Q: What does r2SCAN give for an ordered alloy with S substituting for 1 of 16 Si atoms in silicon in Fd-3m (neutral Si15S cell of symmetry R3m, in tension along [111], other stresses relaxed) (remark: the cell distorts with no load, and only one orientation of that was followed; a metastable form, as the cell has a lower one with no load)?
A: The volume change at 15% tensile strain is 10.5 %, the volume change at 16.5% tensile strain is 11.8 %, the volume change at 17.5% tensile strain is 12.7 %, the volume change at 18.8% tensile strain is 13.9 % and the volume change at 20% tensile strain is 15.4 %.

Q: What does r2SCAN give for cubic gallium antimonide in F-43m (in biaxial tension in (100), equal strains in the plane, free along its normal)?
A: The volumetric strain under a biaxial strain of 0.8% is 0.9 %, the volumetric strain under a biaxial strain of 2% is 2.3 %, the volumetric strain under a biaxial strain of 4% is 4.4 %, the volumetric strain under a biaxial strain of 6% is 6.4 %, the volumetric strain under a biaxial strain of 8% is 8.2 % and the volumetric strain under a biaxial strain of 10% is 9.6 %.

Q: What does r2SCAN give for ZrSi2 in Cmcm (C49 structure, axes c < a < b, in tension along [010], other stresses relaxed)?
A: The volume change at 1% tensile strain is 0.6 %, the volume change at 2.5% tensile strain is 1.5 %, the volume change at 5% tensile strain is 3.0 %, the volume change at 7.5% tensile strain is 4.4 %, the volume change at 10% tensile strain is 5.8 % and the volume change at 12.5% tensile strain is 7.3 %.

Task: estimate the r2SCAN result for cubic aluminum antimonide in F-43m (in shear on (111) along [11-2], other stresses relaxed).
Answer: relative volume change at 1.4% shear strain 0.0 %, relative volume change at 3.5% shear strain 0.0 %, relative volume change at 7% shear strain -0.1 %, relative volume change at 10.5% shear strain -0.3 %, relative volume change at 14% shear strain -0.6 % and relative volume change at 17.5% shear strain -0.9 %

Task: estimate the r2SCAN result for cubic indium arsenide in F-43m (under a constant hydrostatic pressure of 4 GPa, in tension along [100], other stresses relaxed, stress and strain counted from the hydrostatic state).
Answer: volume change at 1% tensile strain 0.2 %, volume change at 2.5% tensile strain 0.6 %, volume change at 5% tensile strain 1.1 %, volume change at 7.5% tensile strain 1.8 %, volume change at 10% tensile strain 2.4 % and volume change at 12.5% tensile strain 3.2 %

Q: What does r2SCAN give for an ordered alloy with Co substituting for 1 of 16 Ru atoms in ruthenium in P63/mmc (neutral Ru15Co cell of symmetry P-6m2, in tension along [0001], other stresses relaxed)?
A: The volume change at 1% tensile strain is 0.5 %, the volume change at 2.5% tensile strain is 1.4 %, the volume change at 5% tensile strain is 3.0 %, the volume change at 7.5% tensile strain is 4.6 %, the volume change at 8.8% tensile strain is 5.5 % and the volume change at 9.3% tensile strain is 5.8 %.

Task: estimate the r2SCAN result for NbN in Fm-3m (in tension along [221], other stresses relaxed) (remark: in r2SCAN the structure is unstable, or nearly so, even before it's strained).
Answer: volume change at 1% tensile strain 0.2 %, volume change at 2.5% tensile strain 0.6 %, volume change at 5% tensile strain 1.1 %, volume change at 6.2% tensile strain 1.4 %, volume change at 7.5% tensile strain 1.6 % and volume change at 8.1% tensile strain 1.6 %

Q: What does r2SCAN give for an ordered alloy with W on 1 of 16 Mo sites in Mo in Im-3m (neutral Mo15W cell of symmetry Pm-3m, in tension along [100], other stresses relaxed)?
A: The volume change at 15% tensile strain is 5.7 %.

Q: What does r2SCAN give for orthorhombic Rh2 Si1 in Pnma (Co2Si-type structure, axes b < a < c, in tension along [010], other stresses relaxed)?
A: The volume change at 1% tensile strain is 0.2 %, the volume change at 2.5% tensile strain is 0.6 %, the volume change at 5% tensile strain is 1.4 %, the volume change at 7.5% tensile strain is 2.2 % and the volume change at 10% tensile strain is 3.1 %.

Task: estimate the r2SCAN result for hexagonal molybdenum disilicide in P6222 (C40 structure, in shear on (11-21) along [1-100], other stresses relaxed) (remark: treated as a metal, though r2SCAN gives it a small gap).
Answer: relative volume change at 21% shear strain 3.7 %, relative volume change at 22.8% shear strain 4.4 % and relative volume change at 24.5% shear strain 5.3 %

Q: What does PBEsol give for hexagonal cobalt in P63/mmc (in shear on (0001) along [2-1-10], other stresses relaxed) (remark: past the first instability in PBEsol)?
A: The relative volume change at 12.2% shear strain is 0.7 %, the relative volume change at 14% shear strain is 0.9 %, the relative volume change at 14.9% shear strain is 1.0 %, the relative volume change at 16.2% shear strain is 1.1 % and the relative volume change at 17.5% shear strain is 1.3 %.

Task: estimate the r2SCAN result for FeAl in Pm-3m (in tension along [111], other stresses relaxed) (remark: a lower, probably false magnetic state was set aside; run without spin, though a magnetic state lies lower at the highest stress).
Answer: volume change at 1% tensile strain 0.6 %, volume change at 2.5% tensile strain 1.6 %, volume change at 5% tensile strain 3.1 %, volume change at 7.5% tensile strain 4.6 %, volume change at 10% tensile strain 6.1 % and volume change at 12.5% tensile strain 7.4 %